First-principles data

Formula, Space group, Case, Functional, Remark, Mean electron effective mass [electron masses]
C3HfSi2, Imm2, -, HLE16, -, 0.40
Sr4Cu4SOSe2F4, I4mm, -, HSE, -, 0.36
thallium indium chloride (TlInCl6), C2, -, r2SCAN+D3(BJ), -, 0.84
F2OPt, Pca2_1, "2D slab, 1-layer-thick film", GAM, -, 1.95
BrCl3Ta, C2/m, -, OFR2, -, 2.66
CuAuAl2Se4, I-4, -, r²SCAN, -, 0.13
HgZnS2, Pmc21, -, GGA-PBEsol, -, 0.08
magnesium cadmium chloride (MgCd2Cl6), C2/m, -, r2SCAN+D4, -, 0.45
Ag2SSrTe, Cmcm, -, GGA-PBEsol, -, 0.11
Ca2TiSiSe2O12, C2, -, GGA-PBEsol, -, 0.73
ruthenium iron phosphide (RuFeP4), P2/m, -, N12, doubtful: the gap is so narrow that the bands may be inverted, 1.30
NO2Tl, P3_121, -, r²SCAN, -, 1.05
Li2MgS3SeSi, Cm, -, HSE, -, 0.46
Mo2SSe2Te, Cm, "2D slab, 4-layer slab", rVV10, doubtful, 0.61
ordered In0.5Ga0.5F3, R-3, -, r²SCAN, -, 0.51
lead cadmium selenide (PbCd3Se4), I-42m, -, SOGGA, -, 0.56
barium niobium oxide (Ba2Nb2O7), C2/m, -, r2SCAN+rVV10, -, 0.57
C4Li3N4Na, Pm, -, v2-sregTM, -, 1.65
Mo3S2Se3Te, Cm, -, rVV10, doubtful, 0.66
Al2In2S3Se, -, 2D slab, r²SCAN, -, 0.79
CdI2-type S2Si, P-3m1, -, rVV10, -, 0.38
S3Se, P1, -, PBEsol+D3, -, 0.29
VPO5, P4/nmm, -, r²SCAN, -, 2.20
yttrium aluminum nitride (YAlN2), Pna2_1, -, HISS+SOC, -, 0.81